Computed values

ScFeGa5 [P4/mmm] was studied in vdW-DF-cx, where its ΔEf equals -0.44 eV per atom.